DFT results

Task: estimate the DFT-PBE result for an isolated sheet of ruthenium nickel chloride RuNiCl6.
Answer: EA 5.83 eV

Q: What does DFT-PBEsol give for a sheet of PbSe (-1% uniaxial strain in its plane, at right angles to a shortest lattice vector)?
A: The EA is 3.34 eV.

Task: estimate the LAK result for an isolated sheet of ordered WS0.5Se1.5 (remark: doubtful).
Answer: EA 3.27 eV

Q: What does revPBE give for an isolated sheet of zirconium platinum selenide ZrPtSe4?
A: The EA is 4.90 eV.

Q: What does RPBE give for an isolated sheet of molybdenum(IV) selenide?
A: The EA is 4.00 eV.

Task: estimate the HSE06@PBE result for a sheet of In2SeS (remark: doubtful).
Answer: EA 4.22 eV

Task: estimate the DFT-PBEsol result for an isolated sheet of NiMgClBr3.
Answer: EA 5.36 eV

Q: What does BLYP give for an isolated sheet of hafnium zirconium selenide HfZr2Se6?
A: The EA is 4.80 eV.

Q: What does DFT (LDA) give for an isolated sheet of BiSb3S6 (uniaxially strained in-plane by +2%, normal to a shortest lattice vector, remaining dimensions unchanged) (remark: doubtful)?
A: The EA is 3.89 eV.

Q: What does WC give for an isolated sheet of GeBiSbTe4 (remark: doubtful)?
A: The EA is 4.99 eV.

Q: What does HSE06@PBE give for an isolated sheet of BiAs2SbSe3Te3 (remark: doubtful)?
A: The EA is 4.37 eV.

Task: estimate the DFT-PBEsol result for an isolated sheet of diphosphorus triselenide (uniaxial ΔL/L_0 = +1% along the in-plane direction orthogonal to a shortest lattice vector).
Answer: EA 3.68 eV

Task: estimate the DFT-PBE result for an isolated sheet of PtHfSSe3 (remark: doubtful).
Answer: EA 4.82 eV

Task: estimate the DFT (LDA) result for an isolated sheet of BiSbTe3.
Answer: EA 4.58 eV

Q: What does HSEsol give for a sheet of BiSb3Te6 (+3% biaxial strain in its plane)?
A: The EA is 4.92 eV.

Task: estimate the DFT-PBE result for a sheet of SnO (+1.5% uniaxial strain in its plane, at right angles to a shortest lattice vector).
Answer: EA 2.34 eV

Task: estimate the PBE+D2 result for an isolated sheet of zirconium(IV) molybdate.
Answer: EA 5.49 eV

Task: estimate the HSEsol result for an isolated sheet of hafnium(IV) sulfide (+2% uniaxial strain along the shortest lattice vector, other dimensions fixed).
Answer: EA 4.92 eV

Task: estimate the DFT-r2SCAN result for an isolated sheet of Hf2N2ClBr (remark: doubtful).
Answer: EA 4.34 eV

Task: estimate the DFT-r2SCAN result for an isolated sheet of CdSnSeTe.
Answer: EA 3.73 eV

Q: What does WC give for an isolated sheet of TiHf2S5Se (fixed Hf2ZrS5Se cell)?
A: The EA is 5.65 eV.

Q: What does DFT-PBEsol give for an isolated sheet of tin cadmium selenide SnCdSe2 (uniaxial strain ε_xx = +3%, x ∥ shortest lattice vector) (remark: doubtful)?
A: The EA is 4.27 eV.

Task: estimate the revPBE result for a sheet of ZrS2 (+4.8% uniaxial strain in its plane, at right angles to a shortest lattice vector).
Answer: EA 5.12 eV

Task: estimate the DFT-PBEsol result for an isolated sheet of WSSe (under an in-plane biaxial strain of -1%).
Answer: EA 3.61 eV

Task: estimate the PBE+D3(BJ) result for an isolated sheet of Bi2OS2.
Answer: EA 4.16 eV

Q: What does PBE+D3 give for a sheet of Sb4Ga2Se6Te3 (+2% biaxial strain in its plane) (remark: doubtful)?
A: The EA is 4.41 eV.

Q: What does DFT-PBEsol give for an isolated sheet of lithium bromide?
A: The EA is 2.00 eV.

Q: What does DFT (LDA) give for an isolated sheet of SnGeSeTe (uniaxially strained in-plane by +1.6%, normal to a shortest lattice vector, remaining dimensions unchanged) (remark: doubtful)?
A: The EA is 3.57 eV.

Q: What does DFT-PBEsol give for an isolated sheet of bismuth sulphide (fixed Bi2Se3 cell)?
A: The EA is 5.74 eV.

Task: estimate the HSE06@PBE result for an isolated sheet of GaInSSe.
Answer: EA 4.07 eV

Task: estimate the DFT-r2SCAN result for an isolated sheet of tungsten(IV) telluride.
Answer: EA 3.47 eV

Q: What does DFT-PBE give for a sheet of Mo3S5Te (remark: doubtful)?
A: The EA is 4.88 eV.